rutile-type silica; revPBE; E − E(P41212) 283.9 meV atom⁻¹
CO₂ (carbon dioxide) (P6₄22); SevenNet-l3i5 (machine-learned potential); E − E(P41212) 199.8 meV atom⁻¹